Computed values

Within HSE06, CrRaS2 (space group #129) (spins alternating (100) planes) is found to have a net magnetic moment μ of 0.00 Bohr magnetons per atom.

Magnéli phase V8O15 (+0.75% uniaxial strain along [010]) was studied in HSE06, where its net magnetic moment μ equals 0.43 Bohr magnetons per atom.